{"compound": "amorphous InGaZnO4 quenched at 270 K/ps", "system": "O atom (bonded to 2 In and 1 Ga; to 2 In, 1 Ga and 1 Zn without the defect; 3.05 Å from the defect) at interstitial H (charge -1; as a hydroxyl; nearest metals Zn at 2.5 Å, Ga at 2.8 Å, In at 2.9 Å, Zn at 3.0 Å and Ga at 3.1 Å)", "method": "HSE06 on r2SCAN geometries", "remark": "such values missed their lab check; a learned potential made the glass; metals trap two of the electrons, and in HSE06 such forms are almost never as stable as charge +1; includes a lasting rearrangement of the glass", "oxygen-17 quadrupolar coupling C_Q [MHz]": -3.69}